{"formula": "Ir(PF3)4 adsorbed on Ir(111)", "xc": "rev-vdW-DF2", "remark": "some starts fell apart, so it may be short-lived", "minimum Ir(ads)-Ir(surf) bond distance [angstrom]": 2.77, "nearest-neighbour F_ads–Ir_surf distance [angstrom]": 2.30, "nearest-neighbour P_ads–Ir_surf distance [angstrom]": 2.31, "longest Ir-P bond length in the adsorbate [angstrom]": 2.36, "longest F-P bond length in the adsorbate [angstrom]": 1.71}